Computed values

Al16Pt7Ti6 [Fm-3m, No. 225], Co substitutional on Pt (Co_{Pt}) (site 1 of 2), 1 in 7 by PET-OMat-S (machine-learned potential) -> substitution energy E_sub 1.10 eV
F4IrO2Rb2 [C2/m, No. 12], N substitutional on O (N_{O}), 1 in 8 by GGA-PBEsol -> density of states within about 0.4 eV of the Fermi energy 0.280 states/eV per atom, electron spin polarization in an energy window around EF 62.60 %, net μ_spin per cell 3 μB, maximum site-projected spin moment 0.337 μB
MoN4Nb3 [P-6m2, No. 187], C substitutional on N (C_{N}) (next to 6 Nb), 1 in 16 by HSE -> density of states within about 0.4 eV of the Fermi energy 0.220 states/eV per atom
Sc3RuPt2, (10-10) film, about 12 Å thick ({211} on the underlying cubic axes), with Pd for the outermost Pt by HSE -> density of states within about 0.2 eV of the Fermi energy 0.416 states/eV per atom
B2 CuPd [Pm-3m, No. 221], Nb substitutional on Pd (Nb_{Pd}), 1 in 16 by BEEF-vdW (remark: doubtful: the average over energy may be far from the value at the Fermi level itself, and can even change the other way) -> density of states within about 0.4 eV of the Fermi energy 0.505 states/eV per atom
t-HfO2, Fe substitutional on Hf (Fe_{Hf}), 25% Fe by MVS -> net μ_spin per cell 3.999 μB, maximum site-projected spin moment 3.476 μB
AgO2Rb [Cmcm, No. 63] by HISS -> calculated lowest direct bandgap 4.024 eV
PbHfO3 [R-3], (10-11) surface, 13.9 Å film by r²SCAN -> E_surf 0.98 J m⁻²
Fe2Yb (10-10) [P63/mmc, No. 194], 4.3 Å film by HSE -> density of states within about 0.2 eV of the Fermi energy 0.446 states/eV per atom, electron spin polarization in an energy window around EF -30.63 %, maximum site-projected spin moment 2.938 μB
RhSSb (001) [P213, No. 198], 6.0 Å film by sX-LDA -> calculated band-gap energy 0.73 eV
As4In7N2P [Imm2, No. 44], neutral missing In atom (V_{In}) (site 5 of 7), 28-atom cell by GGA-PBEsol (remark: doubtful) -> net μ_spin per cell 0.194 μB, maximum site-projected spin moment 0.029 μB
L-FMg2N (110), 4.4 Å film by SevenNet-l3i5 (machine-learned potential) -> E_surf 2.06 J m⁻²